DFT results

Formula & Symmetry & Case & Method & Remark & Result \\
\hline
the gas-phase dissociation BH(NH3) → BH + NH3 & - & - & PBE0-D3(BJ)//ωB97X-D3(BJ) & not checked against measurements; a ground state's spin is unsure & 0 K bond dissociation energy 0.86 eV \\
indium zinc oxide (amorphous, 1 In per 2 Zn) & - & Zn atom (bonded to 4 O at 1.91 to 2.14 Å), defect-free, quenched sample 2 & HSE06 on r²SCAN geometries & such values missed their lab check; a learned potential made the glass & ⁶⁷Zn quadrupolar coupling constant C_Q 27.0 MHz \\
RuAl intermetallic & Pm$\bar{3}$m, no. 221 & (430) facet, unreconstructed, vicinal to (110), second lowest-energy edge termination in PBEsol at midway chemical potentials, whose least coordinated atom is Ru with 8 neighbours, with 0.5 fewer Al atoms per period than the crystal and its terraces would have & LDA on rescaled PBEsol geometries & not checked against measurements & workfunction 4.9 eV \\
reaction of MoCl$_5$ with CH$_3$OH to form Mo(CH$_3$O)Cl$_4$ and HCl in the gas phase & - & - & transition-state theory with Eckart tunneling on ωB97M-V//ωB97X-D3(BJ) & this method missed its lab check on rates & log10 of the fraction of collisions leading to reaction at 100 °C (high-pressure limit) -5.7; log10 of the fraction of collisions leading to reaction at 200 °C (high-pressure limit) -5.6; log10 of the fraction of collisions leading to reaction at 300 °C (high-pressure limit) -5.5; log10 of the fraction of collisions leading to reaction at 400 °C (high-pressure limit) -5.4 \\
diffusion of platinum atoms along the Σ9 coincidence-site-lattice symmetric tilt boundary (221)[1$\bar{1}$0] in fcc copper & - & - & PBEsol & the same calculation in r2SCAN missed its lab check & Pt–V pair migration energy along [1$\bar{1}$0] (Cu sites) 0.70 eV; Pt–V pair migration energy along [11$\bar{4}$] (Cu sites) 0.70 eV; Pt interstitial(cy) migration barrier along [1$\bar{1}$0] 0.59 eV \\
HCl/α-cristobalite SiO$_2$(101) with 4.9 Si–H nm⁻² & - & coverage 0.61 per nm², intact & RPBE-D3//r²SCAN+rVV10 & not checked against measurements & electronic adsorption energy ΔE$_{ads}$, exothermic negative -0.24 eV \\
Cu2O(100) with 5.6 bridging OH per nm² (a model of copper's native oxide) & - & reaction C6H11O* + H2 → C6H12O + H* at a full inhibitor layer of 3-hexyne (bound by hexyne + H* → C6H11*; 2.8 per nm²), 1.43 nm² cell, gas at 10 Pa & transition-state theory on HSE06-D3(BJ)//r²SCAN+rVV10 & r2SCAN+rVV10 missed its lab check on layers' densities and losses; an unconfirmed saddle; with estimated vibrations & E$_a$(from adsorbed state, 250 °C) in the Arrhenius rate law 1.03 eV; lg(k/s⁻¹) for the reaction starting from the adsorbed state, 250 °C 1.9; common logarithm of the rate coefficient for the reverse process (per second) at 250 °C 12.5; log10 of the reactive sticking probability at 250 °C -11.4 \\
a Ge dangling bond (backed by two Ge and one O) with added F near the interface of Al2O3 on Ge(001) & - & 0.2 Å into the Ge from interface 2, the lower (001) face of Ge against Al2O3 & r²SCAN & one site in one model; the site was built around H, so may be tight; a lower structure may be missing; not checked against measurements & energy released on trapping interstitial fluorine from 7.1 Å inside the germanium (positive if bound, Fermi energy at the germanium valence band top) 1.53 eV; BE vs. interstitial F at depth 7.1 Å in Ge (E$_F$ at Ge midgap, positive = bound) 1.27 eV; F binding energy referenced to an interstitial site 7.1 Å inside the Ge (Fermi energy at the CBM of Ge, positive if favorable) 1.00 eV \\
a-Al$_2$O$_3$ (7.2 OH/nm²) & - & MoCl5 adsorbed on a full inhibitor layer of (dimethylamino)dimethyl(octyl)silane (bound by SiMe2(nOct)(NMe2) + H* → SiC10H23* + C2H7N; 2.7 per nm²), less one molecule per cell,, 1.11 nm² cell, gas at 10 Pa & transition-state theory on r²SCAN+rVV10 & not checked against measurements; energies may be too low, as the slab itself rearranged; it binds more strongly between the inhibitors; one patch of a glass that a learned potential made; rates may be too high at low temperature; the slab has a lower form; with estimated vibrations & log10(θ) at adsorption-desorption equilibrium for the intact molecule, 400 °C, reactions ignored -7.1 \\
4H-SiC & - & Cr incorporated on the Si sublattice (Cr$_\text{Si}$), 4H polytype, charge -1, spin 3/2, on the quasi-cubic site of Si, about Cs symmetry, nucleus: C with 3 Si at 1.85 to 1.86 Å and 1 Cr at 2.02 Å, 2.02 Å from the atom with the most spin & r²SCAN on HSE06 geometries & in a test radical the isotropic part was over 25% off the all-electron value & isotropic HFCC for ¹³C -14.2 MHz; b(¹³C) (where A∥ = a + 2b) 0.58 MHz \\
non-crystalline In–Ga–Zn oxide with [In]:[Ga]:[Zn] = 10:1:1 & - & In atom (with a share of the trapped electrons; neighbours O at 2.12, 2.19, 2.20, 2.23 and 2.29 Å; nearest metal Zn at 3.06 Å; 2.15 Å from the defect) at an O vacancy (charge 0; the missing O was bonded to 2 In and 1 Ga; nearest metals Ga at 1.8 Å, In at 2.1 Å, In at 2.6 Å, In at 3.1 Å and In at 3.2 Å) & r²SCAN & not checked against measurements; a learned potential made the glass; it may ionize in a larger cell; with the core hole its sign may differ & initial-state contribution to the In 1s binding energy shift from the average over In atoms in the defect-free film 0.24 eV; initial-state chemical shift of the In 1s XPS binding energy from the same atom's defect-free value 0.38 eV \\
B-Ta2O5 & C2/c & interstitial As & HSE06 & a lower state may be missing; a less sure level; an unsure finite-size correction; the host's gap is unsure; this method missed its lab check & E(5+/3+) - E$_{VBM}$ 2.77 eV; E$_{CBM}$ - E(5+/3+) 1.99 eV \\
clean tungsten (110) surface & - & tris(tert-butoxy)(hydroxy)silane adsorbed, 1.13 nm² cell, gas at 10 Pa & transition-state theory on rev-vdW-DF2//r²SCAN+rVV10 & this method missed its lab check on desorption; crowded by its periodic images; the adsorbed molecule has a nearly broken bond & log10(θ) at adsorption-desorption equilibrium for the intact molecule, 250 °C, reactions ignored -1.3 \\
Al(C$_2$H$_5$)$_3$Cl(a) → Al(C$_2$H$_5$)$_2$Cl(a) + C$_2$H$_5$(a), Al$_3$Sc(111), Al/Sc termination & - & - & harmonic transition-state theory on optB88-vdW//rev-vdW-DF2 & the same calculation in rev-vdW-DF2 missed its lab check on barriers & log10 k$_f$(200 °C) in s⁻¹ 7.5; log10 k$_f$(300 °C) in s⁻¹ 8.4; log10 k$_f$(400 °C) in s⁻¹ 9.0; log10 of the reverse rate coefficient in s⁻¹ per surface site at 300 °C, for unit coverages of the reacting species 3.5 \\
otherwise Cl-passivated Si(001)-(2 × 1) surface & - & reaction GeH2(g) → GeH2* (addition to dangling bonds; the Ge atom bridges the two sites) at the two atoms of one dimer (bare Si and bare Si), 2.36 nm² cell & r²SCAN+rVV10 & - & change in the cell's outward dipole (with the products adsorbed, from the surface before the step) 0.20 e Å \\
an isolated pair of neutral Ru and W atoms & - & lowest electronic state found, relative to the separate atoms & scalar-relativistic PBE0 & not checked against measurements; lacks spin-orbit coupling, which matters here & interaction potential at an internuclear distance of 1.8 Å -1.954 eV; interaction potential at an internuclear distance of 2 Å -3.252 eV \\
reaction Rh(cod)(Cp)* → Rh(cod)* + (Cp)* on Rh(111) precovered with 10.2 H per nm² & - & 1.57 nm² cell, cod: 1,5-cyclooctadiene & harmonic transition-state theory on RPBE//rev-vdW-DF2 & any barrier to entering the layer is left out; the saddle is mainly another motion than the bond's breaking; may be too fast, as any rise to the separated fragments isn't counted & common logarithm of the reaction probability per surface collision from the gas phase at 300 °C, layer blocking not included -15.9 \\
gaseous ZrCpH⁻ & - & quartet, anion of: (cyclopentadienyl)hydridozirconium & PBE0-D3(BJ)//ωB97X-D3(BJ) & the doublet is spin-contaminated, so the true gap may differ much; a ground state's spin is unsure & ΔE$_{el}$(quartet → doublet) 0.21 eV \\
O vacancy decorated with 2 F near the interface of amorphous SiO$_2$ on amorphous InGaZnO$_4$ (model no. 2) & - & 1.3 Å into the amorphous InGaZnO4 from interface 2 & r²SCAN & one site in one model; not checked against measurements & total energy gain from adding 2 free F atoms, charge state 0 throughout 10.16 eV \\
isolated Ga⁰–Te⁰ atom pair & - & lowest electronic state found, head-on collision, by centre-of-mass energy & scalar-relativistic r²SCAN & not checked against measurements & r$_{min}$ at 1 eV 1.853 angstrom; r$_{min}$ at 3 eV 1.774 angstrom; r$_{min}$ at 10 eV 1.609 angstrom; r$_{min}$ at 30 eV 1.389 angstrom; r$_{min}$ at 100 eV 1.119 angstrom; r$_{min}$ at 300 eV 0.889 angstrom \\
a single Ir adatom on one layer of pseudomorphic Pt on Ir(111) & - & - & RPBE & not checked against measurements; functionals disagree on its spin; the added element's arrangement is assumed & surface migration energy by the hopping mechanism, easiest direction 0.242 eV \\
the reaction cyclo[CH2CH2CHCHCH]* → CpH* + H* on Si-terminated hexagonal MoSi2(10-11) & - & - & optB88-vdW//rev-vdW-DF2 & the same calculation in rev-vdW-DF2 missed its lab check & activation energy from the adsorbed reactant 1.04 eV \\
Mg-doped wurtzite ZnO with Mg on 16.7% of cation sites & - & (0001) film at 0% biaxial strain, one quasi-random Zn40Mg8O48 cell, uniform polarization reversal through the layered hexagonal structure & HSE06 on r²SCAN+rVV10 geometries & not checked against measurements & ferroelectric switching barrier 260.6 meV per formula unit \\
diamond-cubic Si (Fd-3m) with 3.12% of its atoms replaced by B (1.5×10²¹ cm⁻³) & - & periodic array of neutral dopants, at the undoped r2SCAN lattice, no spin-orbit coupling & HSE06 on r²SCAN geometries & not checked against measurements & no. of itinerant holes per dopant atom 1; theoretical band gap E$_g$ of the undoped host 1.142 eV \\
bare Mo(110) versus amorphous SiO2 with 4.1 OH per nm² & - & initial uptake of HfCl4 after the inhibitor 3-hexyne (100 Pa; a layer with a one-molecule gap in each cell wherever it stays), precursor at 10 Pa & transition-state theory on r²SCAN+rVV10 (no better than guessing on published processes) & this method missed its lab check on sticking probabilities; first steps on ideal surfaces, not a film's selectivity; one patch of a glass that a learned potential made; the slab has a lower form; this approach missed its lab check on selectivity; uptake on Mo(110) is rough & base-10 logarithm of the uptake rate on Mo(110) relative to SiO$_2$ at 150 °C -1.3; base-10 logarithm of the uptake rate on Mo(110) relative to SiO$_2$ at 250 °C -1.8; base-10 logarithm of the uptake rate on Mo(110) relative to SiO$_2$ at 350 °C -2.0 \\
gaseous SnH3(NHMe) & - & name: trihydrido(methylamido)tin & CCSD(T)//ωB97X-D3(BJ) & not checked against measurements & vertical IP 8.76 eV; adiabatic ionization potential 8.05 eV \\
dimerized Si$_{0.5}$Ge$_{0.5}$(100)-(2×1) with all dimer atoms singly capped by fluorine & - & etch step (*GeF)(*Si)2SiF + HF(g) → (*GeF)(*Si)SiF2 + *SiH (HF breaking the Si-Si back bond), at the Si that starts bonded to F at 1.60, Si at 2.35, Si at 2.36 and Ge at 2.47 Å, whose 2.36 Å bond breaks, 1.22 nm² cell & r²SCAN+rVV10 & one random arrangement of the alloy & length of the new silicon–fluorine bond in the reaction product 1.58 angstrom; length of the new silicon–hydrogen bond in the reaction product 1.49 angstrom \\
Pt3Al & P4/mbm & r2SCAN structure & PBEsol + Boltzmann transport with a constant relaxation time & the same calculation in r2SCAN missed its lab check on Hall coefficients for a constant mean free path; the mean Hall coefficient's sign depends on the scattering that is assumed & ordinary R$_H$ at 295 K (H ∥ a, low-field limit, negative if electron-like) 0.984 ×10⁻¹⁰ m³/C; weak-field ordinary Hall constant at 295 K for a c-axis field (positive if hole-like) 3.70 ×10⁻¹⁰ m³/C; orientationally averaged weak-field ordinary Hall coefficient at 295 K 1.89 ×10⁻¹⁰ m³/C \\
Ti(CH$_3$CH(CH$_2$)CH$_3$)F$_3$(ad) → TiF$_3$(ad) + CH$_3$CH(CH$_2$)CH$_3$(ad) (γ-TiAl(110) slab, Al termination) & - & - & harmonic transition-state theory on r²SCAN+rVV10//rev-vdW-DF2 & the same calculation in rev-vdW-DF2 missed its lab check on barriers; the energy of spin polarization is rev-vdW-DF2's; the slab's lower magnetic state isn't used & log10 of the reverse rate coefficient in s⁻¹ per surface site at 300 °C, for unit coverages of the reacting species 10.6 \\
indium zinc oxide (amorphous, 1 In per 3 Zn) & - & O atom (bonded to 2 In and 2 Zn; 2.80 Å from the defect) at an O vacancy holding one H (charge -1; as H on metal; the missing O was bonded to 1 In and 3 Zn; nearest metals Zn at 1.5 Å, Zn at 2.0 Å, Zn at 2.1 Å, In at 2.1 Å and In at 3.5 Å) & HSE06 on r²SCAN geometries & such values missed their lab check; a learned potential made the glass; it may ionize in a larger cell; metals trap two of the electrons, and in HSE06 such forms are almost never as stable as charge +1 & electric quadrupole coupling constant C_Q of the O-17 nucleus 4.29 MHz \\
pseudomorphic Zn on bare MgO(100) & - & - & PBEsol & the same calculation in r2SCAN+rVV10 missed its lab check on wetting & formation energy per atom of monolayer 1 relative to the unstrained bulk metal (negative = wetting) 0.78 eV; ΔE per atom for adding monolayer 2 from unstrained bulk metal 0.12 eV; ΔE per atom for adding monolayer 3 from unstrained bulk metal 0.09 eV; energy per unit area to cover the bare substrate with one monolayer taken from the bulk metal 1.43 J m⁻²; mean adatom binding energy in the first ML, gas-phase atom reference (positive = bound) 0.80 eV \\
clean (110) surface of GaAs & - & surface As atom (bonded to Ga, and to 2 O of the adsorbate; 1.4 Å above the adsorbate-free surface's top heavy atom) beside reacted O3 (split into O2 (on As and Ga) and O (on Ga)), coverage 0.74 per nm² & r²SCAN ΔSCF on r²SCAN+rVV10 geometries & its lab check passed, but had no case like this; other products may be lower; less sure, as electrons probably drifted into a level that the hole pulls down & As 3d5/2 relative binding energy (substrate line set to zero) 1.90 eV; final-state contribution to the As 3d5/2 core-level shift relative to the substrate peak 0.28 eV \\